DFT-r2SCAN gives ZrCa3O5 [Pm] a magnetization M of 0.00 Bohr magnetons per atom.